{"compound": "silicon diselenide", "space_group": "P3_221, trigonal", "method": "PBEsol", "elastic constant C13 [GPa]": 9.34, "elastic constant C33 [GPa]": 96.84, "elastic constant C44 [GPa]": 19.34, "Poisson's ratio (Hill average)": 0.323, "longitudinal speed of sound in a polycrystal [km/s]": 3.212, "transverse speed of sound in a polycrystal [km/s]": 1.644}
{"compound": "AlB2N2P", "space_group": "I-4m2, tetragonal", "method": "PBEsol", "elastic constant C13 [GPa]": 136.1, "elastic constant C33 [GPa]": 396.7, "elastic constant C44 [GPa]": 200.7, "Poisson's ratio (Hill average)": 0.193, "Vickers hardness (empirical estimate) [GPa]": 25.19, "longitudinal speed of sound in a polycrystal [km/s]": 11.71}